Calculated properties

| Crystal | System | Theory | Remark | Result |
|---|---|---|---|---|
| bulk InP (F-43m) in which 3.12% of the indium sites are occupied by magnesium (impurity density 6.1×10²⁰ cm⁻³) | periodically arranged neutral impurities, cell dimensions from r2SCAN+rVV10 for the undoped crystal, no spin-orbit interaction | TASK on r²SCAN geometries | not checked against measurements | calculated band gap of the undoped host 1.814 eV |
| Ru adatom on Ag(2 ML)/Ru(0001), pseudomorphic | - | transition-state theory on r²SCAN+rVV10 | not checked against measurements; the adatom is metastable, as it's lower once it enters or rearranges the surface; the added element's arrangement is assumed; the prefactor is assumed, and may be tenfold off; only a scale, as the barrier is under 3 kT | rate per path of hopping in the easiest direction (25 °C) 1.4e+12 s⁻¹; rate per path of hopping in the easiest direction (100 °C) 2.4e+12 s⁻¹; rate per path of hopping in the easiest direction (250 °C) 4.7e+12 s⁻¹; rate per path of hopping in the easiest direction (400 °C) 7.3e+12 s⁻¹ |
| first intermediate in the aqueous cleavage of the Ge-O bond of Ge(OH)F2-OGe(OH)3 (a cluster model of GeO2) by F⁻ | 3 further explicit waters, etchant at 1 mol/L, associative path; at this point: adduct | ωB97M-V/SMD//B3LYP-D4 | - | Ge-O Wiberg bond order (bond to the leaving group) 0.73; intrinsic atomic orbital charge on the central Ge 1.85 e; intrinsic atomic orbital charge on the leaving O -0.94 e |
| gas-phase reaction Hf(CH3)2Cp2 + SiH3NHSiH3 → Hf(N(SiH3)2)(CH3)2Cp + CpH | second reactant: a molecular model of an imide bridge; surface modeled: silicon nitride | r²SCAN-D4//ωB97X-D3(BJ) | not checked against measurements | activation enthalpy at 298 K (from separated reactants, singlet path) 110.6 kJ/mol |
| bare TiN(100) slab | reaction Ru(dmbd)(CO)3 → Ru(CO)3* + dmbd* (Ru(dmbd)(CO)3 = tricarbonyl(2,3-dimethylbutadiene)ruthenium) at a full inhibitor layer of butanal (bound by butanal → C4H7O* + ½ H2; 5.6 per nm²), less one molecule per cell,, in-plane cell area 1.78 nm² | r²SCAN+rVV10 | not checked against measurements; from a constrained structure, not a true saddle; its electronic state is in doubt; the inhibitors move aside, over an unknown barrier | activation barrier (from the adsorbed state) 4.20 eV |
| gas-phase reaction Al(CH3CH(CH2)CH3)2(CH3O) → Al(CH3CH(CH2)CH3)(CH3O) + CH3CH(CH2)CH3 | - | a collision-limit estimate on PBE0-D3(BJ) with Lindemann falloff | not checked against measurements | log10 of an upper bound on the rate constant in s⁻¹ (300 °C, in 100 Pa of N2) -7.8 |
| isolated neutral H–Zn diatomic system | lowest electronic state found, head-on collision, vs. center-of-mass energy | scalar-relativistic r²SCAN | not checked against measurements | distance of closest approach (at 1000 eV) 0.1608 Å; distance of closest approach (at 3000 eV) 0.0813 Å |
| C11b MoSi2 with P substituted on Si sites at the (114)[1-10] symmetric tilt grain boundary | Si substitutional site, 1.6 Å off the boundary plane, 1 solute/0.81 nm² | r2SCAN | not checked against measurements | segregation energy from a substitutional site in bulk MoSi2 (negative if bound) -0.20 eV |